DFT results

| Formula | Space group | Case | Theory | Formation energy from the elements [eV per atom] |
|---|---|---|---|---|
| Ga₃Be₇Pt₈Co₂ | Pmmm | without spin polarization | r²SCAN | -0.6 |